| crystal | symmetry | system | method | remark | result |
|---|---|---|---|---|---|
| MgO | - | pair made of the Mg vacancy and a substitutional Ti impurity at the Mg site (V_Mg–Ti_Mg), charge -1, spin 1/2, about Cs symmetry, nucleus: O with 5 Mg at 2.10 to 2.13 Å and 1 Ti at 2.17 Å, 2.17 Å from the atom with the most spin | DD-PBE0 on HSE06 geometries | - | isotropic ¹⁷O hyperfine constant A_iso 0.94 MHz; anisotropic part b of the ¹⁷O hyperfine interaction (A∥ = a_iso + 2b) -2.26 MHz; nuclear quadrupole coupling constant of ¹⁷O -0.74 MHz; Voronoi spin population of the atom 0.016 electrons |
| sapphire (Al₂O₃) | - | interstitial Ir atom (Irᵢ), charge 0, spin 1/2, about C1 symmetry, nucleus: O with 4 Al at 1.91 to 2.04 Å and 1 Ir at 2.36 Å, 2.36 Å from the atom with the most spin | PBEsol on HSE06 geometries | this charge is never the stable one | isotropic ¹⁷O hyperfine constant A_iso -70.1 MHz; anisotropic part b of the ¹⁷O hyperfine interaction (A∥ = a_iso + 2b) -10.5 MHz; nuclear quadrupole coupling constant of ¹⁷O 2.06 MHz; Voronoi spin population of the atom 0.076 electrons |
| monoclinic ZrO2 | P21/c | Se on O's site, charge -1, spin 1/2, on the O site with 3 Zr at a mean 2.09 Å, about C1 symmetry, nucleus: O with 4 Zr at 2.14 to 2.22 Å, 2.16 Å from the atom with the most spin | HSE06 | - | isotropic ¹⁷O hyperfine constant A_iso 1.85 MHz; anisotropic part b of the ¹⁷O hyperfine interaction (A∥ = a_iso + 2b) -2.74 MHz; nuclear quadrupole coupling constant of ¹⁷O -0.92 MHz; quadrupolar asymmetry parameter ηQ 0.62; Voronoi spin population of the atom 0.036 electrons; spin-up minus spin-down p occupation in the atom's PAW sphere 0.001 electrons |
| monoclinic HfO2 | P21/c | Al on Hf's site next to W on Hf's site, charge -2, spin 3/2, about C1 symmetry, nucleus: O with 3 Hf at 2.07 to 2.12 Å, 2.8 Å from the atom with the most spin | DD-PBE0 on HSE06 geometries | - | isotropic ¹⁷O hyperfine constant A_iso -11.5 MHz; anisotropic part b of the ¹⁷O hyperfine interaction (A∥ = a_iso + 2b) -1.61 MHz; nuclear quadrupole coupling constant of ¹⁷O 1.93 MHz; Voronoi spin population of the atom 0.051 electrons |